Relaxed structures from a DFT study of these cases:
- B on Si's site with added H near the interface of nitrided SiO2 on 4H-SiC(11-20)
- B on Si's site near the interface of nitrided SiO2 on 4H-SiC(11-20)

They can include metastable forms and reference structures, such as a clean host or a free molecule. Learned potentials proposed many of the starting structures, and made any amorphous part.

A periodic cell (BC68H5N12O60Si106, charge -1, net moment 1 μB), relaxed in r2SCAN:
252
Lattice="10.6618 0 0 0 10.0772 0 0.2082 1.0451 27.3764" pbc="T T T"
Si 2.634 0.169 0.603
C 2.722 2.129 0.562
Si 0.946 2.879 0.639
Si 8.015 0.399 0.73
Si 9.949 5.384 0.686
Si 6.197 7.814 0.718
C 6.302 9.687 0.702
Si 6.265 2.851 0.786
Si 4.586 5.284 0.782
Si 0.934 7.839 0.773
N 1.004 9.603 0.848
N 7.851 2.15 0.906
N 0.875 4.642 0.851
N 6.21 4.604 0.897
N 4.622 7.037 0.905
N 10.008 7.135 0.897
C 0.039 2.125 2.131
C 8.932 4.665 2.123
C 3.617 9.657 2.127
Si 0.074 0.236 2.173
Si 5.375 0.261 2.204
C 5.345 2.144 2.245
Si 3.581 2.742 2.207
Si 8.909 2.775 2.179
C 3.581 4.639 2.22
Si 1.817 5.27 2.207
Si 7.162 5.282 2.203
C 1.873 7.151 2.218
C 7.203 7.169 2.155
Si 3.644 7.75 2.212
Si 8.978 7.796 2.184
C 8.961 9.698 2.155
Si 2.718 0.215 3.715
Si 8.068 0.245 3.738
C 2.692 2.115 3.726
C 8.062 2.148 3.748
Si 0.916 2.749 3.726
C 0.932 4.642 3.746
Si 9.819 5.281 3.731
C 9.828 7.182 3.748
Si 6.296 7.796 3.742
C 0.937 9.684 3.738
C 6.284 9.688 3.728
Si 6.269 2.764 3.768
C 6.283 4.658 3.76
Si 4.492 5.271 3.768
C 4.515 7.172 3.766
Si 0.955 7.791 3.758
Si 0.059 0.236 5.286
Si 5.394 0.235 5.279
C 0.048 2.13 5.273
C 5.379 2.131 5.288
Si 3.598 2.747 5.281
Si 8.936 2.759 5.293
C 3.601 4.637 5.29
C 8.936 4.648 5.272
Si 1.823 5.27 5.29
Si 7.161 5.281 5.298
C 1.839 7.167 5.286
C 7.172 7.175 5.282
Si 3.619 7.793 5.298
Si 8.947 7.797 5.292
C 3.613 9.682 5.262
C 8.944 9.686 5.274
C 2.714 2.128 6.818
C 8.046 2.135 6.825
Si 0.938 2.753 6.821
Si 6.268 2.759 6.831
C 0.937 4.641 6.821
C 6.271 4.647 6.828
Si 4.493 5.272 6.833
Si 9.825 5.279 6.823
C 4.502 7.168 6.829
C 9.831 7.172 6.82
Si 0.947 7.793 6.827
Si 6.279 7.796 6.832
C 0.947 9.682 6.822
C 6.277 9.684 6.811
Si 2.723 10.311 6.819
Si 8.054 10.316 6.822
C 1.838 7.168 8.35
C 8.944 9.684 8.35
C 5.381 2.135 8.356
C 10.711 2.128 8.354
Si 3.604 2.752 8.369
Si 8.934 2.758 8.372
C 3.601 4.642 8.361
C 8.933 4.645 8.354
Si 1.825 5.274 8.363
Si 7.158 5.281 8.373
C 7.163 7.172 8.366
Si 3.615 7.792 8.373
Si 8.939 7.795 8.367
C 3.616 9.681 8.351
Si 5.391 10.316 8.358
Si 10.72 10.311 8.374
C 2.711 2.118 9.904
C 8.043 2.138 9.905
Si 0.932 2.748 9.902
Si 6.267 2.76 9.903
C 0.927 4.636 9.887
C 6.271 4.655 9.905
Si 4.494 5.273 9.906
Si 9.813 5.281 9.903
C 4.504 7.17 9.91
C 9.832 7.172 9.883
Si 0.938 7.787 9.887
Si 6.289 7.802 9.932
C 0.956 9.678 9.911
C 6.286 9.686 9.873
Si 2.732 10.3 9.907
Si 8.066 10.32 9.899
C 5.389 2.123 11.426
C 10.709 2.132 11.435
C 3.598 4.618 11.419
C 8.91 4.647 11.441
Si 1.821 5.255 11.422
C 1.82 7.161 11.399
Si 3.585 7.78 11.436
Si 8.953 7.826 11.448
C 3.62 9.674 11.446
C 8.974 9.713 11.412
Si 5.428 10.278 11.433
Si 3.596 2.735 11.45
Si 8.918 2.751 11.464
Si 7.134 5.326 11.458
C 7.178 7.223 11.467
Si 10.731 10.312 11.464
Si 9.837 5.293 12.948
C 9.907 7.171 12.938
B 6.963 8.011 12.893
C 6.36 9.601 12.922
C 2.669 2.117 13.031
C 8.029 2.127 13.034
Si 0.896 2.718 13.003
Si 6.257 2.762 12.982
C 0.921 4.615 12.966
C 6.232 4.669 13.01
Si 4.428 5.244 12.993
C 4.34 7.088 13.007
H 5.371 7.432 12.98
Si 0.985 7.779 12.969
Si 2.719 10.312 12.996
Si 8.093 10.262 12.993
C 0.962 9.674 13.07
N 5.235 2.087 14.244
N 7.34 7.206 14.166
N 10.585 2.025 14.325
N 3.46 4.573 14.32
N 1.945 7.09 14.276
Si 5.387 10.369 14.321
Si 1.852 5.345 14.414
Si 7.216 5.468 14.402
Si 8.938 7.851 14.386
N 9.047 9.616 14.358
Si 3.65 2.822 14.463
Si 8.986 2.785 14.52
C 8.97 4.694 14.527
Si 3.527 7.794 14.494
C 3.663 9.652 14.471
Si 10.618 10.35 14.557
H 3.185 10.045 15.38
O 6.353 10.073 15.576
O 0.883 5.123 15.73
O 9.633 7.134 15.724
H 8.418 2.293 15.796
O 6.462 5.034 15.78
Si 9.948 5.524 15.889
O 4.136 7.297 15.925
O 3.162 2.473 16.004
O 0.478 9.921 16.082
O 4.161 4.664 17.105
Si 5.739 5.062 17.195
Si 6.381 9.99 17.15
Si 3.346 3.303 17.397
O 9.516 5.093 17.402
Si 4.609 7.585 17.434
O 5.116 9.108 17.629
O 7.757 9.312 17.598
Si 0.532 9.984 17.707
O 6.408 1.386 17.772
O 5.805 6.557 17.801
O 0.371 1.45 18.14
O 1.913 3.57 18.072
O 6.426 3.988 18.188
O 1.952 9.46 18.289
O 4.231 2.509 18.516
O 3.4 7.336 18.483
O 10.079 9.148 18.561
Si 5.843 2.567 18.683
Si 0.942 2.675 19.002
Si 9.868 5.045 18.969
Si 8.527 9.282 19.004
O 0.428 6.068 19.313
Si 2.736 8.521 19.349
O 10.327 3.564 19.432
O 7.893 8.035 19.815
O 8.62 5.499 19.915
O 8.276 10.594 19.939
O 3.94 9.324 20.069
O 6.333 2.356 20.199
O 1.803 2.173 20.277
O 1.78 7.927 20.521
Si 0.658 6.798 20.742
Si 8.435 6.87 20.776
Si 7.214 1.222 20.943
O 9.9 7.404 21.25
O 6.145 10.174 21.447
Si 4.563 9.797 21.472
Si 2.345 1.844 21.744
O 3.743 1.054 21.845
O 1.04 5.714 21.897
O 7.465 6.631 22.039
O 8.059 1.97 22.113
O 1.175 0.977 22.471
O 4.315 8.603 22.537
O 2.641 3.175 22.627
O 9.687 4.118 22.645
O 7.005 4.223 22.944
Si 8.329 3.28 23.034
Si 0.184 5.161 23.16
Si 6.841 5.801 23.295
O 5.303 6.313 23.554
Si 4.944 7.892 23.839
O 10.177 6.369 23.972
O 6.399 8.535 24.058
Si 1.024 10.846 24.066
Si 2.314 3.397 24.195
O 1.206 4.554 24.248
O 10.135 10.72 24.435
O 1.913 9.591 24.52
O 8.588 2.789 24.564
O 7.689 5.988 24.672
O 1.643 2.064 24.818
O 7.562 10.526 25.014
O 3.603 3.745 25.088
Si 9.099 6.661 25.119
O 4.009 8.227 25.131
O 8.89 8.262 25.052
Si 8.897 1.336 25.194
Si 7.434 8.937 25.203
Si 2.851 9.175 25.77
Si 4.043 3.992 26.623
O 9.539 6.122 26.579
O 6.906 8.399 26.624
O 3.394 10.494 26.611
O 9.171 1.319 26.779
O 5.596 3.473 26.829
H 0.413 3.615 26.778
O 4.113 5.621 26.844
O 1.886 8.369 26.79
H 5.97 11.078 27.189

A periodic cell (BC68H5N12O60Si106, charge -1, net moment 1 μB), relaxed in r2SCAN:
252
Lattice="10.6618 0 0 0 10.0772 0 0.2082 1.0451 27.3764" pbc="T T T"
Si 2.636 0.17 0.606
C 2.724 2.131 0.562
Si 0.949 2.882 0.641
Si 8.017 0.402 0.734
Si 9.952 5.387 0.688
Si 6.199 7.817 0.72
C 6.305 9.69 0.704
Si 6.268 2.854 0.786
Si 4.589 5.287 0.783
Si 0.936 7.842 0.779
N 1.006 9.605 0.85
N 7.854 2.152 0.906
N 0.878 4.646 0.852
N 6.214 4.607 0.896
N 4.624 7.039 0.906
N 10.01 7.138 0.901
C 0.042 2.128 2.132
C 8.935 4.668 2.123
C 3.62 9.659 2.128
Si 0.078 0.24 2.177
Si 5.377 0.263 2.207
C 5.348 2.147 2.244
Si 3.584 2.747 2.209
Si 8.912 2.778 2.179
C 3.584 4.643 2.22
Si 1.82 5.274 2.209
Si 7.165 5.285 2.204
C 1.876 7.155 2.223
C 7.206 7.172 2.156
Si 3.648 7.753 2.216
Si 8.98 7.801 2.19
C 8.965 9.702 2.158
Si 2.722 0.22 3.717
Si 8.07 0.247 3.741
C 2.693 2.119 3.726
C 8.064 2.152 3.749
Si 0.919 2.753 3.727
C 0.935 4.645 3.749
Si 9.822 5.285 3.732
Si 6.3 7.801 3.744
C 0.94 9.688 3.741
C 6.287 9.692 3.73
Si 6.27 2.769 3.767
C 6.286 4.662 3.759
Si 4.496 5.274 3.768
C 4.518 7.176 3.77
C 9.831 7.185 3.753
Si 0.958 7.795 3.763
Si 0.059 0.24 5.29
Si 5.394 0.241 5.279
C 0.05 2.134 5.274
C 5.381 2.135 5.287
Si 3.6 2.752 5.279
Si 8.938 2.764 5.294
C 3.605 4.641 5.29
C 8.939 4.653 5.273
Si 1.828 5.275 5.292
Si 7.165 5.285 5.296
C 1.842 7.171 5.291
C 7.175 7.178 5.285
Si 3.62 7.798 5.301
Si 8.949 7.802 5.295
C 3.615 9.686 5.265
C 8.945 9.689 5.278
C 2.715 2.132 6.818
C 8.046 2.138 6.826
Si 0.938 2.758 6.821
Si 6.27 2.762 6.825
C 0.942 4.646 6.823
C 6.276 4.651 6.827
Si 4.498 5.279 6.831
Si 9.83 5.281 6.822
C 4.506 7.173 6.831
C 9.835 7.176 6.828
Si 0.951 7.798 6.829
Si 6.283 7.8 6.832
C 0.946 9.686 6.827
C 6.278 9.687 6.814
Si 2.722 10.312 6.819
Si 8.056 10.32 6.823
C 5.379 2.134 8.348
C 10.713 2.134 8.357
Si 3.605 2.759 8.368
Si 8.936 2.76 8.368
C 3.606 4.647 8.36
C 8.94 4.648 8.357
Si 1.831 5.279 8.362
Si 7.167 5.29 8.366
C 1.837 7.172 8.358
C 7.171 7.179 8.367
Si 3.614 7.8 8.369
Si 8.943 7.802 8.372
C 3.608 9.687 8.358
C 8.944 9.69 8.359
Si 5.385 10.318 8.355
Si 10.718 10.318 8.374
C 2.708 2.13 9.908
C 8.041 2.136 9.907
Si 0.934 2.753 9.902
Si 6.261 2.772 9.883
C 0.939 4.643 9.895
C 6.273 4.649 9.887
Si 4.501 5.279 9.894
Si 9.823 5.281 9.9
C 4.516 7.175 9.896
C 9.836 7.171 9.9
Si 0.961 7.793 9.901
Si 6.292 7.799 9.924
C 0.948 9.682 9.922
C 6.274 9.69 9.886
Si 2.726 10.31 9.911
Si 8.052 10.312 9.902
C 10.709 2.124 11.437
C 5.367 2.178 11.405
Si 3.588 2.777 11.443
C 8.933 4.635 11.439
C 3.614 4.658 11.427
Si 1.837 5.274 11.427
Si 7.158 5.266 11.424
C 1.875 7.178 11.414
Si 8.937 7.793 11.435
C 8.936 9.689 11.441
Si 5.378 10.377 11.383
Si 8.928 2.752 11.458
C 7.143 7.159 11.477
Si 3.683 7.79 11.461
C 3.618 9.694 11.456
Si 10.716 10.305 11.475
Si 9.848 5.279 12.949
B 6.374 7.28 12.889
C 6.277 9.947 12.938
C 2.671 2.147 13.037
C 8.033 2.148 13.03
Si 0.893 2.719 13.008
Si 6.25 2.764 12.967
C 0.937 4.628 12.976
C 6.267 4.62 12.997
Si 4.494 5.279 12.983
C 4.714 7.142 12.982
C 9.904 7.166 12.953
Si 1.022 7.794 12.966
Si 2.716 10.334 13.004
Si 8.081 10.337 12.993
H 6.146 8.858 13.069
C 0.955 9.676 13.078
N 7.265 7.063 14.123
N 2.098 7.121 14.199
N 10.579 1.99 14.325
N 5.221 2.216 14.291
N 3.491 4.64 14.313
N 8.98 9.567 14.327
Si 7.231 5.339 14.437
Si 1.894 5.401 14.395
Si 3.707 7.811 14.421
Si 8.858 7.796 14.367
Si 5.339 10.551 14.392
Si 9.001 2.765 14.523
Si 3.631 2.901 14.466
C 9 4.655 14.534
C 3.688 9.688 14.467
Si 10.579 10.309 14.547
H 3.157 9.981 15.383
O 6.339 10.14 15.588
O 0.902 5.238 15.711
O 9.52 7.11 15.724
H 8.415 2.268 15.789
O 6.476 4.906 15.809
Si 9.947 5.521 15.887
O 4.238 7.325 15.887
O 3.12 2.533 15.995
O 0.416 9.879 16.078
O 4.159 4.684 17.132
Si 5.747 5.042 17.219
Si 6.402 10.017 17.162
Si 3.33 3.326 17.405
O 9.534 5.066 17.394
Si 4.661 7.589 17.412
O 5.158 9.11 17.642
O 7.788 9.342 17.584
Si 0.53 9.968 17.701
O 6.418 1.403 17.802
O 5.854 6.553 17.773
O 0.401 1.443 18.114
O 1.9 3.591 18.09
O 6.403 3.995 18.259
O 1.955 9.431 18.257
O 3.435 7.332 18.44
O 4.213 2.499 18.502
O 10.087 9.152 18.587
Si 5.82 2.564 18.718
Si 0.939 2.664 19.003
Si 9.867 5.022 18.967
Si 8.53 9.286 19.008
O 0.432 6.036 19.306
Si 2.751 8.499 19.319
O 10.309 3.535 19.429
O 7.89 8.029 19.798
O 8.617 5.492 19.901
O 8.261 10.591 19.947
O 3.942 9.304 20.057
O 6.289 2.332 20.235
O 1.796 2.161 20.278
O 1.795 7.895 20.485
Si 0.663 6.78 20.728
Si 8.436 6.864 20.763
Si 7.198 1.206 20.961
O 9.906 7.399 21.225
Si 4.556 9.774 21.468
O 6.14 10.145 21.457
Si 2.343 1.832 21.746
O 3.737 1.035 21.831
O 1.037 5.706 21.89
O 7.471 6.627 22.03
O 8.05 1.962 22.121
O 1.173 0.969 22.474
O 4.303 8.584 22.535
O 2.648 3.161 22.626
O 9.686 4.111 22.641
O 7.006 4.221 22.938
Si 8.328 3.276 23.036
Si 0.183 5.155 23.157
Si 6.845 5.8 23.29
O 5.308 6.309 23.55
Si 4.941 7.886 23.841
O 10.178 6.365 23.966
O 6.394 8.535 24.058
Si 1.023 10.842 24.072
Si 2.319 3.392 24.195
O 1.208 4.547 24.239
O 10.134 10.72 24.437
O 1.913 9.587 24.524
O 8.587 2.788 24.566
O 7.694 5.986 24.667
O 1.646 2.061 24.819
O 8.887 8.262 25.043
O 7.561 10.526 25.01
O 3.604 3.746 25.088
Si 9.102 6.662 25.116
O 4.007 8.222 25.132
Si 8.895 1.335 25.197
Si 7.432 8.937 25.202
Si 2.852 9.173 25.776
Si 4.045 3.993 26.625
O 9.544 6.128 26.576
O 6.909 8.401 26.625
O 3.395 10.494 26.612
O 9.17 1.317 26.78
O 5.599 3.476 26.828
H 0.417 3.619 26.779
O 4.116 5.623 26.843
O 1.887 8.369 26.795
H 5.973 11.083 27.191

A periodic cell (BC68H5N12O60Si106), relaxed in r2SCAN:
252
Lattice="10.6618 0 0 0 10.0772 0 0.2082 1.0451 27.3764" pbc="T T T"
Si 2.635 0.172 0.598
C 2.724 2.133 0.56
Si 0.949 2.883 0.635
Si 8.017 0.402 0.727
Si 9.951 5.388 0.68
Si 6.199 7.817 0.712
C 6.303 9.691 0.702
Si 6.268 2.855 0.781
Si 4.588 5.288 0.776
Si 0.935 7.844 0.772
N 7.854 2.153 0.908
N 0.876 4.646 0.851
N 6.213 4.608 0.896
N 4.624 7.04 0.906
N 10.009 7.139 0.9
N 1.005 9.607 0.851
C 0.042 2.13 2.132
C 8.934 4.67 2.122
C 3.619 9.661 2.128
Si 0.075 0.241 2.171
Si 5.376 0.265 2.2
C 5.348 2.148 2.244
Si 3.583 2.747 2.201
Si 8.912 2.78 2.175
C 3.583 4.644 2.218
Si 1.819 5.275 2.202
Si 7.165 5.286 2.197
C 1.874 7.156 2.22
C 7.204 7.174 2.155
Si 3.646 7.755 2.208
Si 8.979 7.801 2.182
C 8.962 9.703 2.158
Si 2.72 0.221 3.711
Si 8.069 0.25 3.735
C 2.694 2.12 3.726
C 8.064 2.153 3.75
Si 0.919 2.754 3.722
C 0.935 4.647 3.748
Si 9.822 5.285 3.726
Si 6.298 7.801 3.737
C 0.939 9.689 3.741
C 6.286 9.693 3.73
Si 6.271 2.769 3.762
C 6.285 4.663 3.759
Si 4.495 5.276 3.761
C 4.517 7.177 3.766
C 9.83 7.186 3.751
Si 0.957 7.796 3.755
Si 0.06 0.241 5.284
Si 5.395 0.241 5.274
C 0.05 2.135 5.276
C 5.382 2.136 5.288
Si 3.6 2.752 5.275
Si 8.939 2.764 5.289
C 3.604 4.643 5.29
C 8.94 4.653 5.273
Si 1.827 5.275 5.285
Si 7.165 5.286 5.29
C 1.841 7.173 5.289
C 7.175 7.18 5.283
Si 3.621 7.798 5.291
Si 8.95 7.802 5.288
C 3.614 9.688 5.265
C 8.945 9.691 5.279
C 2.716 2.134 6.82
C 8.048 2.139 6.828
Si 0.94 2.759 6.818
Si 6.271 2.763 6.823
C 0.942 4.647 6.824
C 6.275 4.653 6.827
Si 4.497 5.279 6.825
Si 9.831 5.283 6.816
C 4.504 7.175 6.829
C 9.835 7.177 6.825
Si 0.95 7.799 6.823
Si 6.282 7.801 6.825
C 0.947 9.688 6.828
C 6.278 9.688 6.815
Si 2.722 10.318 6.815
Si 8.056 10.322 6.82
C 5.381 2.136 8.354
C 10.714 2.135 8.36
Si 3.604 2.758 8.365
Si 8.937 2.76 8.367
C 3.607 4.647 8.361
C 8.941 4.649 8.357
Si 1.831 5.279 8.36
Si 7.168 5.288 8.358
C 1.838 7.174 8.355
C 7.173 7.181 8.368
Si 3.614 7.8 8.363
Si 8.949 7.801 8.363
C 3.61 9.69 8.36
C 8.944 9.69 8.36
Si 5.389 10.318 8.351
Si 10.72 10.318 8.372
C 2.711 2.134 9.913
C 8.043 2.138 9.91
Si 0.933 2.755 9.903
Si 6.266 2.77 9.884
C 0.942 4.646 9.897
C 6.276 4.654 9.888
Si 4.5 5.282 9.892
Si 9.828 5.278 9.896
C 4.514 7.176 9.892
C 9.835 7.173 9.9
Si 0.962 7.795 9.898
Si 6.282 7.798 9.918
C 0.947 9.684 9.924
C 6.277 9.69 9.889
Si 2.722 10.312 9.911
Si 8.055 10.319 9.9
C 10.708 2.128 11.442
C 5.37 2.175 11.409
C 8.934 4.64 11.439
C 3.617 4.661 11.431
Si 1.837 5.274 11.429
Si 7.16 5.258 11.425
C 1.878 7.18 11.415
Si 8.953 7.79 11.444
C 8.936 9.688 11.442
Si 5.379 10.37 11.391
Si 8.927 2.75 11.458
Si 3.586 2.775 11.453
C 7.146 7.168 11.478
Si 3.685 7.79 11.454
C 3.617 9.695 11.458
Si 10.719 10.305 11.477
B 6.387 7.264 12.886
C 8.03 2.143 13.033
C 2.672 2.151 13.044
Si 0.894 2.719 13.015
Si 6.249 2.769 12.971
C 0.938 4.629 12.98
C 6.269 4.628 12.999
Si 4.493 5.276 12.988
Si 9.851 5.281 12.955
C 4.724 7.149 12.981
C 9.912 7.167 12.956
Si 1.028 7.798 12.969
C 6.272 9.928 12.952
Si 2.716 10.339 13.011
Si 8.079 10.328 13.001
C 0.957 9.679 13.081
H 6.074 8.877 13.157
N 7.264 7.067 14.108
N 2.11 7.124 14.193
N 10.573 1.991 14.325
N 5.223 2.223 14.292
N 3.492 4.648 14.313
N 8.984 9.566 14.329
Si 1.893 5.406 14.402
Si 3.715 7.811 14.437
Si 8.867 7.8 14.368
Si 5.34 10.562 14.41
Si 8.996 2.763 14.534
Si 3.63 2.907 14.478
C 8.998 4.657 14.536
Si 7.231 5.338 14.45
C 3.691 9.689 14.469
Si 10.585 10.31 14.562
H 3.154 9.974 15.385
O 6.348 10.147 15.592
O 0.898 5.25 15.71
O 9.507 7.11 15.724
H 8.406 2.267 15.798
O 6.474 4.919 15.815
Si 9.943 5.523 15.901
O 4.251 7.319 15.889
O 3.124 2.539 16
O 0.422 9.875 16.08
O 4.161 4.686 17.129
Si 5.746 5.045 17.234
Si 6.405 10.022 17.172
Si 3.33 3.332 17.419
O 9.527 5.066 17.398
Si 4.662 7.592 17.423
O 5.154 9.116 17.632
O 7.789 9.345 17.587
Si 0.533 9.97 17.712
O 6.412 1.411 17.799
O 5.857 6.558 17.779
O 0.403 1.449 18.101
O 1.896 3.596 18.088
O 6.406 3.996 18.262
O 1.96 9.435 18.259
O 3.428 7.332 18.432
O 4.213 2.507 18.511
O 10.087 9.153 18.585
Si 5.821 2.566 18.73
Si 0.935 2.666 19.003
Si 9.86 5.022 18.977
Si 8.53 9.287 19.016
O 0.427 6.036 19.305
Si 2.751 8.497 19.324
O 10.3 3.532 19.424
O 7.888 8.028 19.797
O 8.609 5.493 19.902
O 8.262 10.594 19.947
O 3.953 9.289 20.055
O 6.292 2.331 20.241
O 1.792 2.159 20.273
O 1.792 7.894 20.483
Si 0.66 6.779 20.73
Si 8.431 6.865 20.767
Si 7.201 1.204 20.97
O 9.902 7.399 21.224
Si 4.558 9.77 21.468
O 6.143 10.141 21.457
Si 2.343 1.829 21.741
O 3.736 1.033 21.813
O 1.036 5.703 21.888
O 7.466 6.628 22.033
O 8.052 1.957 22.128
O 1.174 0.965 22.47
O 4.299 8.586 22.539
O 2.65 3.158 22.621
O 9.686 4.108 22.64
O 7.006 4.22 22.938
Si 8.328 3.275 23.039
Si 0.183 5.151 23.156
Si 6.842 5.797 23.291
O 5.305 6.307 23.553
Si 4.941 7.884 23.841
O 10.179 6.362 23.966
O 6.393 8.534 24.057
Si 1.024 10.84 24.067
Si 2.32 3.389 24.189
O 1.21 4.544 24.238
O 10.136 10.718 24.437
O 1.912 9.585 24.522
O 8.588 2.79 24.57
O 7.691 5.985 24.668
O 1.65 2.058 24.816
O 8.889 8.26 25.043
O 7.562 10.525 25.016
O 3.606 3.743 25.084
Si 9.1 6.66 25.111
O 4.01 8.22 25.136
Si 8.897 1.334 25.194
Si 7.434 8.935 25.197
Si 2.852 9.171 25.77
Si 4.045 3.994 26.616
O 9.541 6.126 26.576
O 6.912 8.399 26.624
O 3.395 10.491 26.613
O 9.174 1.318 26.781
O 5.598 3.475 26.828
H 0.413 3.618 26.777
O 4.114 5.622 26.842
O 1.889 8.368 26.795
H 5.972 11.083 27.188
